{"formula": "zinc-blende InP", "case": "neutral missing P atom (VP), in the phosphorus-rich limit, using a cell of 32 atoms", "xc": "r2SCAN+D4", "remark": "doubtful: it includes the strain energy of another functional's geometry", "formation energy [eV]": 3.27}
{"formula": "ordered Ga0.5Al3.5N3P", "sg": "P1", "case": "neutral Al self-interstitial (Al_{i}), 32-atom supercell, elemental reference states", "xc": "vdW-DF-C09", "remark": "doubtful: it includes the strain energy of another functional's geometry", "formation energy [eV]": 2.81}
{"formula": "rucklidgeite (PbBi2Te4)", "case": "neutral missing Bi atom (VBi), 28-atom supercell, elemental reference states", "xc": "r²SCAN", "remark": "doubtful: it includes the strain energy of another functional's geometry", "formation energy [eV]": 2.61}
{"formula": "Sn2SiGeC4", "sg": "P-4m2", "case": "neutral Ge-on-Si antisite, 32-atom cell, from the pure elements", "xc": "PBEsol", "formation energy [eV]": 1.07}
{"formula": "ordered Ga0.75Al0.25Sb", "sg": "R3m", "case": "neutral missing Sb atom (VSb) (site 3 of 4), 32-atom supercell, elemental reference states", "xc": "LDA", "formation energy [eV]": 2.77}
{"formula": "WMo3Se3Te5", "sg": "P3m1", "case": "neutral Mo-on-Se antisite (site 2 of 3), 36-atom cell, from the pure elements", "xc": "rev-vdW-DF2", "formation energy [eV]": 4.84}
{"formula": "Al1 Ba2 O6 Ta1", "sg": "P4/mmm", "case": "neutral missing Ta atom (VTa), 40-atom supercell, elemental reference states", "xc": "PBEsol", "remark": "doubtful: it includes the strain energy of another functional's geometry", "formation energy [eV]": 15.23}
{"formula": "Ir1 O8 Ru3", "sg": "C2/m", "case": "neutral missing O atom (VO) (site 3 of 3), 24-atom supercell, elemental reference states", "xc": "SevenNet-0 (machine-learned potential)", "formation energy [eV]": 3.48}
{"formula": "Ni1 Ti2", "sg": "Fm-3m", "case": "neutral missing Ti atom (VTi), in the nickel-rich limit, using a cell of 24 atoms", "xc": "PBEsol", "formation energy [eV]": 1.45}
{"formula": "ordered MgS0.5Se0.375Te0.125", "sg": "P3m1", "case": "neutral missing S atom (VS) (site 3 of 4), 48-atom supercell, elemental reference states", "xc": "PBE", "formation energy [eV]": 4.32}
{"formula": "Nb1 O4 Y1", "sg": "P21", "case": "neutral missing O atom (VO) (next to 2 Nb, 3 O and 2 Y), 24-atom supercell, elemental reference states", "xc": "LDA", "formation energy [eV]": 5.79}
{"formula": "Al1 Ga2 N3", "sg": "Imm2", "case": "neutral missing N atom (VN) (next to 1 Al and 3 Ga), 30-atom supercell, elemental reference states", "xc": "r²SCAN", "formation energy [eV]": 4.59}